DFT results

Task: estimate the PET-OMAD-S (machine-learned potential) result for Heusler HfPd2Al [Fm-3m].
Answer: mean atomic volume 16.0 A^3/atom

Q: What does hybrid DFT (HSE06) give for BeZnSiGeAs4 [I-4]?
A: The mean atomic volume is 20.7 A^3/atom.